{"compound": "WTiC₂", "system": "(11-20) slab, about 8 Å thick ({110} on the underlying cubic axes), with Hf for the outermost Ti", "method": "SCAN", "E_vac − EF [eV]": 4.1}
{"compound": "TaMoS₂Se₂", "space_group": "P-6m2", "system": "Fe_Ta defect, 1 in 4", "method": "MACE-MPA-0 (machine-learned potential)", "remark": "doubtful: it includes the strain energy of another functional's geometry", "substitutional energy [eV]": 2.4}
{"compound": "Ba₆N₂AsP", "space_group": "Fm-3m", "method": "PBEsol", "formation enthalpy [eV/atom]": -0.8}
{"compound": "MnVO₄", "space_group": "Cmmm", "system": "(100) facet, 12.6 Å film", "method": "r²SCAN", "computed band gap [eV]": 0.0}
{"compound": "GeBi₂Te₄", "system": "Br_Te defect (3-fold site) in a sheet, 1 in 16", "method": "LDA", "remark": "doubtful", "E_vac − EF [eV]": 4.3}
{"compound": "ZrSnS₂Se₂", "space_group": "P2/m", "system": "Bi_Se defect, 1 in 8", "method": "PET-OMat-S (machine-learned potential)", "remark": "doubtful: it includes the strain energy of another functional's geometry", "substitutional energy [eV]": 1.3}
{"compound": "InAl₂P₂As", "space_group": "P3m1", "method": "PBEsol", "atomic volume [Å³/atom]": 23}
{"compound": "Cd₂SSe", "space_group": "P3m1", "system": "(11-20) facet, 8.4 Å film", "method": "PBE", "ionization potential [eV]": 6.0}